Computed values

[G0W0@ωB97X-D3(BJ)//ωB97X-D3(BJ)] gaseous PtMe2, name: dimethylplatinum (remark: not checked against measurements): binding energy of the occupied level numbered 1 from the HOMO, degenerate sets counted once = 8.3 eV, binding energy of the occupied level numbered 2 from the HOMO, degenerate sets counted once = 8.9 eV, binding energy of the occupied level numbered 3 from the HOMO, degenerate sets counted once = 9.2 eV, binding energy of the occupied level numbered 4 from the HOMO, degenerate sets counted once = 11.7 eV, binding energy of the occupied level numbered 5 from the HOMO, degenerate sets counted once = 12.0 eV, binding energy of the occupied level numbered 6 from the HOMO, degenerate sets counted once = 14.1 eV
[G0W0@ωB97X-D3(BJ)//ωB97X-D3(BJ)] gaseous GeH2(NH2)2, name: diaminogermane: binding energy of the occupied level numbered 1 from the HOMO, degenerate sets counted once = 9.9 eV, binding energy of the occupied level numbered 2 from the HOMO, degenerate sets counted once = 12.4 eV, binding energy of the occupied level numbered 3 from the HOMO, degenerate sets counted once = 13.4 eV, binding energy of the occupied level numbered 4 from the HOMO, degenerate sets counted once = 13.4 eV, binding energy of the occupied level numbered 5 from the HOMO, degenerate sets counted once = 16.5 eV, binding energy of the occupied level numbered 6 from the HOMO, degenerate sets counted once = 18.3 eV
[G0W0@ωB97X-D3(BJ)//ωB97X-D3(BJ)] gaseous Mo(NtBu)Me2, name: (tert-butylimido)dimethylmolybdenum (remark: not checked against measurements): binding energy of the occupied level numbered 1 from the HOMO, degenerate sets counted once = 7.8 eV, binding energy of the occupied level numbered 2 from the HOMO, degenerate sets counted once = 7.9 eV, binding energy of the occupied level numbered 3 from the HOMO, degenerate sets counted once = 8.6 eV, binding energy of the occupied level numbered 4 from the HOMO, degenerate sets counted once = 10.0 eV, binding energy of the occupied level numbered 5 from the HOMO, degenerate sets counted once = 10.1 eV, binding energy of the occupied level numbered 6 from the HOMO, degenerate sets counted once = 10.3 eV
[G0W0@ωB97X-D3(BJ)//ωB97X-D3(BJ)] gaseous GeCl2(OH2), name: aquadichlorogermanium: binding energy of the occupied level numbered 1 from the HOMO, degenerate sets counted once = 10.0 eV, binding energy of the occupied level numbered 2 from the HOMO, degenerate sets counted once = 11.1 eV, binding energy of the occupied level numbered 3 from the HOMO, degenerate sets counted once = 11.6 eV, binding energy of the occupied level numbered 4 from the HOMO, degenerate sets counted once = 11.8 eV, binding energy of the occupied level numbered 5 from the HOMO, degenerate sets counted once = 12.3 eV, binding energy of the occupied level numbered 6 from the HOMO, degenerate sets counted once = 13.0 eV